Computed values

## SrCaSn2O6 (Pmma, orthorhombic), ordered Pmma structure with 33% unlike-atom pairs
rigid-ion Morse (force field) results
ΔE vs. Imm2 order: 1.220 meV per atom

## Ga2AlP3 (Cm)
revTPSS results
remark: doubtful: it includes the strain energy of another functional's geometry
ΔE vs. Imm2 order: -0.198 meV per atom

## GeSc2Se2Te2 (C2, monoclinic)
MS2 results
remark: doubtful: it includes the strain energy of another functional's geometry
ΔE vs. Imm2 order: 2.497 meV per atom

## LaLuAl2O6 (Pmma, orthorhombic), ordered Pmma structure with 67% unlike-atom pairs
PBE results
ΔE vs. Imm2 order: 13.39 meV per atom

## Al3P2As (Cm, monoclinic)
GFN1-xTB (tight binding) results
ΔE vs. Imm2 order: 2.820 meV per atom

## Ta3NbN4 (Pmm2, orthorhombic)
PET-OMat-S (machine-learned potential) results
ΔE vs. Imm2 order: -0.192 meV per atom

## Al3AsSb2 (Cm, monoclinic)
RPBE results
remark: doubtful: it includes the strain energy of another functional's geometry
ΔE vs. Imm2 order: 7.042 meV per atom

## Fe3CoB4 (Pc)
PBE results
remark: doubtful: it includes the strain energy of another functional's geometry
ΔE vs. Imm2 order: 13.55 meV per atom